Crystal, Symmetry, Functional, Remark, Result
Ca2HfVN4 (calcium hafnium vanadium nitride), "P2/m, #10", r²SCAN, "doubtful: a missing or small moment may come from starting with too little spin, or none", density of states N(E) averaged over approximately EF ± 0.2 eV 0.397 states/eV per atom
Ag2SnPbBr6 (silver tin lead bromide), "Cm, #8", PBEsol, -, mean clamped-ion dielectric constant 4.746; direction-averaged n(0) 2.179